First-principles data

Q: What does r²SCAN+rVV10 give for polar Pca2₁ ZrO2 with cation-site La and anion-site Cl fractions of 6.25% and 3.12% respectively (stress-free, one quasi-random Zr30La2O62Cl2 cell)?
A: The CN_eff(Cl) is 3.2 and the mean bond distance of Cl to its bonded neighbours is 2.543 Å.